First-principles data

HSE06 on r2SCAN geometries run on amorphous form of InGaZnO4, Zn atom (bonded to 4 O; 2.86 Å from the defect) at interstitial H (charge -1; as a hydroxyl; nearest metals Zn at 2.4 Å, Ga at 2.5 Å, Ga at 2.7 Å, Zn at 2.9 Å and Zn at 2.9 Å) (remark: such values missed their lab check; a learned potential made the glass; it may ionize in a larger cell; metals trap two of the electrons, and in HSE06 such forms are almost never as stable as charge +1) finished: C_Q(⁶⁷Zn) = -19.9 MHz